crystal; symmetry; system; functional; remark; misfit volume per Ga solute atom with respect to the pure host [Å³]
AlN; P6_3mc, no. 186; ordered alloy with gallium at a site fraction x = 1/8 on the aluminum sublattice, WZ structure, P3m1 Al7GaN8 cell, charge state q = 0; r2SCAN; good to about 1 Å³; 2.1